Within r2SCAN+rVV10, tricarbonyl(trimethylenemethane)ruthenium adsorbed on a full inhibitor layer of butanethiol (bound by BuSH + OH* → C4H9S* + H2O; 3.1 per nm²) on non-crystalline Ta2O5 with 4.7 surface OH groups per square nanometer (simulation cell cross-section 1.27 nm²) (remark: not checked against measurements; one patch of a glass that a learned potential made; the slab has a lower form) is found to have an adsorption energy for molecular (undissociated) adsorption, negative if favourable of -0.69 eV.
Within transition-state theory on r2SCAN+rVV10, the reaction SiH4(g) → SiH3* + H* (dissociative adsorption; SiH3 goes to the Al atom and H to the N atom) at two top atoms that surface each other across a trough (bare Al and bare N) on clean AlN(10-10) (1.23 nm² cell) (remark: this method missed its lab check on barriers) is found to have a lg(r/s⁻¹) per free surface site, gas → TS, 1 Torr, 1100 °C of 3.3, a lg(r/s⁻¹) per free surface site, gas → TS, 1 Torr, 1350 °C of 3.4, a lg(r/s⁻¹) per free surface site, gas → TS, 1 Torr, 1600 °C of 3.6, a log₁₀ of the first-order rate constant for reaction from the adsorbed state, in s⁻¹, at 1100 °C of 10.6, a log₁₀ of the first-order rate constant for reaction from the adsorbed state, in s⁻¹, at 1350 °C of 10.9 and a log₁₀ of the first-order rate constant for reaction from the adsorbed state, in s⁻¹, at 1600 °C of 11.1.
Within PBEsol on HSE06 geometries, an interstitial Ti atom in monoclinic hafnium oxide (net charge +1, spin state S = 1/2, defect symmetry ~Ci) is found to have a net unpaired spin on all hafnium atoms combined of 0.17 electrons, a net unpaired spin on all oxygen atoms combined of 0.25 electrons and a net unpaired spin on all titanium atoms combined of 0.58 electrons.
splitting of chemisorbed AlCl4 into adsorbed AlCl3 and a chlorine adatom on Al-terminated Al3Ta(110) was studied in rev-vdW-DF2, where its Al-Cl bond length in the transition state (breaking bond) equals 2.99 Å, its rigid-slab imaginary frequency at the first-order saddle point, given as a positive number equals 50 cm-1, its total net Bader charge of the adsorbed species in the TS geometry equals -1.90 e and its zero-point vibrational energy correction to the forward reaction barrier equals 0.00 eV.
Within LAK on r2SCAN geometries, a Zn atom (bonded to 4 O; 2.44 Å from the defect) at interstitial H (charge -1; as a hydroxyl; nearest metals Zn at 2.4 Å, In at 2.5 Å, Zn at 2.5 Å, Zn at 2.9 Å and Ga at 3.1 Å) in amorphous InGaZnO4 of low density (4.75 g/cm³) (remark: such values missed their lab check; a learned potential made the glass; metals trap two of the electrons, and in HSE06 such forms are almost never as stable as charge +1; the sign means little, as η is near 1) is found to have a nuclear quadrupole coupling constant C_Q of ⁶⁷Zn of 12.4 MHz.
Within r2SCAN, Ta at the Σ5 (001) twist grain boundary in fcc Rh (substituting on the most open Rh site, one solute atom per 0.72 nm²) (remark: this method missed its lab check) is found to have a segregation energy relative to a substitutional site in bulk Rh (negative = favorable segregation) of 0.04 eV.
the gas-phase dissociation GaH3(SMe2) → GaH3 + Me2S was studied in ωB97M-V//ωB97X-D3(BJ) (remark: not checked against measurements), where its 0 K bond dissociation energy equals 0.71 eV.
Within r2SCAN+rVV10//rev-vdW-DF2, EtCp adsorbed on Al-terminated RuAl(100) (remark: the same calculation in rev-vdW-DF2 missed its lab check) is found to have a ΔE_form (ref. CH4(g) and H2(g)) of 6.75 eV.
HCO adsorbed on Co(0001) was studied in rev-vdW-DF2 (remark: this method missed its lab check), where its energy of formation from CH4(g), H2O(g) and H2(g) equals 1.50 eV.
the reaction SiF* → F* + Si* on Si-terminated C49-TiSi2(021) (axes a < c < b) was studied in harmonic transition-state theory on RPBE//rev-vdW-DF2 (remark: the surface itself rearranges), where its log₁₀ of the forward rate constant kf (s⁻¹) at 200 °C equals -1.7, its log₁₀ of the forward rate constant kf (s⁻¹) at 300 °C equals 0.8, its log₁₀ of the forward rate constant kf (s⁻¹) at 400 °C equals 2.6 and its base-10 logarithm of the per-site reverse rate constant in s⁻¹ at 300 °C and unit coverages equals 3.7.
an O vacancy near the interface of SiO2 on the polar faces of 4H-SiC (3.1 Å into the amorphous SiO2 from interface 1, the Si face, (0001), of 4H-SiC against SiO2, at a site bonded to 2 Si) was studied in HSE06 (remark: one site in one model), where its M_tot (spin) for charge state +2 equals 0.00 μ_B and its shortest Si-Si distance across the vacancy in charge state +2 equals 4.74 Å.
Br substituting for one Si atom in the outermost atomic layer of Si-terminated PtSi(011) (shortest axis b, longest axis c, bromine relaxes out of the lattice site) was studied in RPBE on rescaled rev-vdW-DF2 geometries (remark: the same calculation in rev-vdW-DF2 missed its lab check on pure metals; metastable, as the impurity lies lower away from the site), where its E_sub (Br from HBr(g) − ½H2(g), Si to Si(s)) equals -0.10 eV and its segregation energy relative to the equivalent site 5.1 Å below the surface (negative if this site is favored) equals -3.75 eV.
The reaction O-H* + ZrCl4 → O-ZrCl3* + HCl at a full inhibitor layer of (dimethylamino)trimethylsilane (bound by SiMe3(NMe2) + H* → SiC3H9* + C2H7N; 2.8 per nm²) on non-crystalline SiO2 with 4.1 surface OH groups per square nanometer (simulation cell cross-section 1.45 nm²) was studied in r2SCAN+rVV10 (remark: not checked against measurements; one patch of a glass that a learned potential made; the slab has a lower form), where its apparent activation energy relative to the separated reactants equals 0.63 eV, its activation energy from the adsorbed state equals 1.19 eV, its TS energy on the inhibited surface relative to that on the uninhibited surface, each at its best site equals 1.33 eV, its reaction energy to the adsorbed products, relative to the separated reactants equals 0.43 eV and its ΔE_rxn (separated reactants → separated products) equals 0.21 eV.
Within r2SCAN, Ce-doped monoclinic ZrO2 (P21/c) with 6.25% of cation sites substituted (-1% biaxial strain relative to the polar phase's (001) plane, lowest-energy orientation for this phase, one Zr30Ce2O64 SQS cell) (remark: not checked against measurements) is found to have a shortest edge length of the pseudo-cubic unit cell of 5.047 Å, an intermediate pseudocubic lattice parameter of 5.252 Å and a longest pseudocubic axis of 5.380 Å.
polar orthorhombic ZrO2 (space group 29) with cation-site Ni at 9.38% and compensating O vacancies on 4.69% of the O sublattice (stress-free, single Zr29Ni3O61 special quasirandom structure, collective polarization reversal through the nonpolar tetragonal intermediate) was studied in r2SCAN+rVV10 (remark: not checked against measurements; probably an upper bound), where its transition-state energy for polarization switching, relative to the initial polar state equals 19.5 meV per formula unit.
Within harmonic transition-state theory on r2SCAN+rVV10//rev-vdW-DF2, the reaction Al(CH3CH(CH2)CH3)(Cp)* → Al(CH3CH(CH2)CH3)* + (Cp)* on Al/Rh-terminated RhAl(110) (remark: the same calculation in rev-vdW-DF2 missed its lab check on barriers) is found to have a log₁₀ of the forward rate constant kf (s⁻¹) at 200 °C of 9.9, a log₁₀ of the forward rate constant kf (s⁻¹) at 300 °C of 10.5, a log₁₀ of the forward rate constant kf (s⁻¹) at 400 °C of 11.0 and a base-10 logarithm of the per-site reverse rate constant in s⁻¹ at 300 °C and unit coverages of 9.8.
Within harmonic transition-state theory on r2SCAN+rVV10//rev-vdW-DF2, scission of TiF3* into TiF2* and F* on γ-TiAl(110) terminated by Al (remark: the same calculation in rev-vdW-DF2 missed its lab check on barriers; the energy of spin polarization is rev-vdW-DF2's; the slab's lower magnetic state isn't used) is found to have a log₁₀ of the forward rate constant kf (s⁻¹) at 200 °C of 3.8, a log₁₀ of the forward rate constant kf (s⁻¹) at 300 °C of 5.5, a log₁₀ of the forward rate constant kf (s⁻¹) at 400 °C of 6.6 and a base-10 logarithm of the per-site reverse rate constant in s⁻¹ at 300 °C and unit coverages of 10.0.
Within r2SCAN+rVV10, Rh_6 cluster on an h-BN monolayer (minimum-energy configuration found, non-reacted with the surface) (remark: this method missed its lab check) is found to have an Eb = [n E_adatom/slab − E_cluster/slab − (n − 1) E_slab]/n of 2.22 eV, an energy cost of splitting off one atom as an isolated adatom of 3.02 eV, a formation energy per atom with respect to bulk metal of 2.57 eV, a cohesive energy per atom of the adsorbed cluster, including its bonding to the surface, vs. free atoms (positive = bound) of 3.22 eV, a fragmentation energy into adsorbed clusters of 4 and 2 atoms of 4.36 eV and a fragmentation energy into adsorbed clusters of 3 and 3 atoms of 4.96 eV.
Within r2SCAN+rVV10, AlMe3 adsorbed on β-Si3N4(0001) with 6.0 Cl and 6.0 NH per nm² (coverage 0.67 per nm², intact) (remark: not checked against measurements; counts from the monomer, though the vapour can be largely dimers; at best metastable, as a reacted form is lower in r2SCAN+rVV10) is found to have an adsorption energy E_ads (negative = exothermic) of -0.38 eV.
Within HSE06 + Boltzmann transport with a constant relaxation time, L12 Pt3Ga (DFT-r2SCAN optimised crystal structure) (remark: the same calculation in r2SCAN missed its lab check on Hall coefficients for a constant mean free path; the lattice has imaginary phonons at 295 K in one or more functionals) is found to have a low-field ordinary Hall constant at 295 K (positive if hole-like) of 1.10 ×10⁻¹⁰ m³/C.
Within a collision-limit estimate on ωB97M(2)//PBE0-D3(BJ), the gas-phase reaction NbCl → Nb + Cl (remark: not checked against measurements; spin-orbit coupling is treated only roughly) is found to have an upper limit of log10 k∞ (k∞ in s⁻¹) at 200 °C of -33.8, an upper limit of log10 k∞ (k∞ in s⁻¹) at 300 °C of -25.3 and an upper limit of log10 k∞ (k∞ in s⁻¹) at 400 °C of -19.3.
molybdenum (110) surface, bare before adsorption, with 14.3 × 10¹⁴ N atoms/cm² adsorbed (0.84 nm^2 surface supercell) was studied in r2SCAN+rVV10 (remark: a rebuilt layer, which a real surface needn't reach; from a provisional projection), where its mean ICOHP for N-Mo pairs where the added N binds to 3 Mo equals -5.54 eV and its mean N-Mo bond order (ICOBI) for added N bonded to 3 Mo equals 0.83.
H-passivated Si(110) slab, one H per top Si atom, with 1.6 HF per square nanometre adsorbed on it (1.25 nm^2 surface supercell) was studied in r2SCAN+rVV10 (remark: a rebuilt layer, which a real surface needn't reach), where its back-bond scission count per cell equals 2.
Within ωB97X-D3(BJ), the product complex for the gas-phase ligand-exchange reaction ZrCl4 + AlI3 → ZrCl3I + AlClI2 (in the singlet electronic state) is found to have an Al–Cl distance (bond formed in the reaction) of 2.18 Å and a MBO of the Al–Cl bond that forms in the reaction of 0.86.
the reaction SiH2I(a) → SiHI(a) + H(a) on δ-Ni2Si(100), Ni termination, b < a < c axis convention was studied in optB88-vdW//rev-vdW-DF2 (remark: the same calculation in rev-vdW-DF2 missed its lab check; a pose with a barely broken bond is lower), where its activation barrier relative to the adsorbed reactant equals 0.42 eV.
the gas-phase DEA reaction ScOBr + e⁻ → ScO + Br⁻ was studied in CCSD(T)//ωB97X-D3(BJ) (remark: not checked against measurements; some of this molecule's thresholds have a large triples correction), where its thermochemical threshold Eth(0 K) equals 0.88 eV.
the gas-phase reaction Al(N(CH3)2)F2 → Al(N(CH3)2)F + F was studied in r2SCAN-D4//PBE0-D3(BJ) (remark: not checked against measurements), where its reaction enthalpy at 298 K equals 640.5 kJ mol⁻¹.
Within optB86b-vdW on r2SCAN geometries, Ge on Co's site in CoSi2 (space group Fm-3m) (remark: not checked against measurements) is found to have a defect formation energy of dissolved Ge, chemical potentials fixed by bulk Ge and bulk Co of 2.42 eV.
Within ωB97M-V/C-PCM//B3LYP-D4, the reaction of HF with GeH2(OH)–SnH3 (model compound for GeSn) that cleaves the Ge–Sn linkage in aqueous solution (microsolvated by 3 extra waters, 1 mol/L etchant, associative route) (remark: this method missed its lab check) is found to have a Gibbs energy of activation at 25 °C taken as the largest increase from the reactants or any preceding minimum of 119.6 kJ mol⁻¹ and a log10 k (Eyring, per bond, k in s⁻¹, 25 °C, 1 M etchant) of -8.2.
the gas-phase DEA reaction AlO(OH) + e⁻ → Al(OH) + O⁻ was studied in PBE0-D3(BJ)//ωB97X-D3(BJ) (remark: not checked against measurements), where its thermochemical threshold Eth(0 K) equals 2.80 eV.
Within rev-vdW-DF2, the reaction HF* → F* + H* on Mo/Si-terminated tetragonal MoSi2(110) is found to have a F-H bond length in the transition state (breaking bond) of 1.29 Å, a rigid-slab imaginary frequency at the first-order saddle point, given as a positive number of 1061 cm-1, a total net Bader charge of the adsorbed species in the TS geometry of -0.57 e and a zero-point vibrational energy correction to the forward reaction barrier of -0.13 eV.
the gas-phase fragmentation pathway [SnS]⁺ → [S]⁺ + Sn was studied in ωB97M-V//ωB97X-D3(BJ) (remark: not checked against measurements; an atom's spin-orbit lowering may be too small), where its D(0 K) equals 6.08 eV.